DFT results

[transition-state theory on ωB97M-V//r2SCAN+rVV10] bare amorphous Al2O3, MoOCl4 adsorbed, 1.11 nm² cell (remark: not checked against measurements; one patch of a glass that a learned potential made; the adsorbed molecule has a nearly broken bond): Ea(molecular desorption, 250 °C) in the Arrhenius rate law = 2.30 eV, log10(k_des/s⁻¹) for molecular desorption at 150 °C = -9.8, log10(k_des/s⁻¹) for molecular desorption at 250 °C = -4.6, log10(k_des/s⁻¹) for molecular desorption at 350 °C = -1.0, log10(k_des/s⁻¹) for molecular desorption at 450 °C = 1.5
[transition-state theory on optB88-vdW//r2SCAN+rVV10] amorphous Si₃N₄ with surface densities of 4.3 NH₂ and 4.3 NH per nm², H2O adsorbed on a full inhibitor layer of acetylacetone (enol) (bound by Hacac + NH2* → C5H7O2* + NH3; 3.4 per nm²), cell footprint 1.16 nm² (remark: r2SCAN+rVV10 missed its lab check on layers' densities and losses; one patch of a glass that a learned potential made; the slab has a lower form): Ea(molecular desorption, 250 °C) in the Arrhenius rate law = 0.27 eV, log10(k_des/s⁻¹) for molecular desorption at 150 °C = 12.1, log10(k_des/s⁻¹) for molecular desorption at 250 °C = 12.7
[transition-state theory on optB88-vdW//r2SCAN+rVV10] clean ruthenium (0001) surface, RuO4 adsorbed on a full inhibitor layer of hexafluoroacetylacetone (enol) (bound by Hhfac → C5HO2F6* + ½ H2; 2.5 per nm²), cell footprint 1.57 nm² (remark: not checked against measurements; it binds more strongly between the inhibitors; with estimated vibrations): Ea(molecular desorption, 250 °C) in the Arrhenius rate law = 0.27 eV, log10(k_des/s⁻¹) for molecular desorption at 150 °C = 12.2, log10(k_des/s⁻¹) for molecular desorption at 250 °C = 12.8
[transition-state theory on optB88-vdW//r2SCAN+rVV10] dehydrated a-SiO₂ (1.4 free OH nm⁻², strained and exposed Si), (tert-butyl)phosphine adsorbed, cell footprint 1.45 nm² (remark: not checked against measurements; one patch of a glass that a learned potential made; the slab has a lower form): Ea(molecular desorption, 250 °C) in the Arrhenius rate law = 1.22 eV, log10(k_des/s⁻¹) for molecular desorption at 150 °C = 2.9, log10(k_des/s⁻¹) for molecular desorption at 250 °C = 5.7, log10(k_des/s⁻¹) for molecular desorption at 350 °C = 7.5, log10(k_des/s⁻¹) for molecular desorption at 450 °C = 8.9